Calculated properties

Formula  System  Theory  Effective coordination number of Zr  Mean bond length of Zr [Å]  Effective coordination number of O  Mean bond length of O [Å]  Effective coordination number of N  Mean bond length of N [Å]
polar orthorhombic ZrO₂ (Pca2₁) with N on 3.12% of anion sites, charge-compensated by vacancies on 1.56% of O sites  clamped to the polar phase's (001) plane at 0% biaxial strain, in its own lowest orientation, Zr32O61N2 cell  r2SCAN+rVV10  6.7  2.146  3.4  2.146  3.8  2.138